1. brannerite-type zinc metavanadate (C2/m), (201) face, top layer O, then O, from the bulk band edges: DFT (r2SCAN) CBM depth below vacuum 6.08 eV
2. trigonal GST-147, (0001) face, top layer Te, then Sb, Te and Sb, from the bulk band edges: hybrid DFT (HSE06) CBM depth below vacuum 4.17 eV
3. SrGeOSe₂ (P2₁2₁2₁), (011) face, top layer Sr, then Se, from the bulk band edges: DFT (r2SCAN) CBM depth below vacuum 1.60 eV
4. MgGe₂O₅ (C2/c), (110) face, top layer O, then MgGeO, from the bulk band edges: DFT (r2SCAN) CBM depth below vacuum 4.28 eV
5. ordered Mg₀.₂₅Hg₀.₅Cd₀.₂₅Se (I4̄2m), (110) face, top layer MgCdSe₂, then Hg₂Se₂, from the bulk band edges: hybrid DFT (HSE06) CBM depth below vacuum 4.88 eV
6. La₂BiCuS₅ (Pnma), (101) face, top layer half a plane of S, then S, from the bulk band edges: hybrid DFT (HSE06) CBM depth below vacuum 4.54 eV
7. calcium hydroxychloride (P6₃mc), (112̄0) face, top layer CaOHCl, then CaOHCl, from the bulk band edges: hybrid DFT (HSE06) CBM depth below vacuum 0.61 eV
8. ordered Ca₂Ge₀.₅Si₀.₅ (R3̄m), (0001) face, top layer Ca, then Si, from the bulk band edges: DFT (r2SCAN) CBM depth below vacuum 2.15 eV
9. SrP3 (C2/m), (20-1) surface, ending in Sr over Sr and 6 P, from the bulk band edges: hybrid DFT (HSE06) CBM depth below vacuum 2.18 eV
10. CuBe₂GaSe₄ (I4̄2m), (110) face, top layer Be₂Se₂, then CuGaSe₂, from the bulk band edges: DFT (r2SCAN) CBM depth below vacuum 3.51 eV
11. thallium(III) fluoride (Pnma), (031) face, top layer Tl, then 2 F, from the bulk band edges: hybrid DFT (HSE06) CBM depth below vacuum 7.18 eV
12. C₂₄H₂₈Nd₂O₂₆ (P1̄), (110) face, top layer O (out of 4 O), then 3 H (out of CH₄O), CHO (out of CH₄O), 3 O (out of 4 O) and H, from the bulk band edges: r2SCAN+rVV10 (remark: 4f levels left out) CBM depth below vacuum 3.12 eV
13. InF2 (C2/c), (111) surface, ending in F over F and F, from the bulk band edges: DFT (r2SCAN) CBM depth below vacuum 4.21 eV
14. BaSrSi (Pnma), (100) face, top layer Ba, then Sr, from the bulk band edges: DFT (r2SCAN) (remark: The ionisation energy lies outside the usual range, so it may be wrong) CBM depth below vacuum 1.60 eV
15. ordered In₀.₅Al₀.₅Cl₂ (Pnma), (001) face, top layer Cl, then Cl and 2 Cl, from the bulk band edges: r2SCAN+rVV10 CBM depth below vacuum 3.09 eV
16. MgAgAs-type ErAuSn, (311) face, top layer half a plane of Au, then Er, from the bulk band edges: DFT (r2SCAN) (remark: 4f levels left out) CBM depth below vacuum 2.95 eV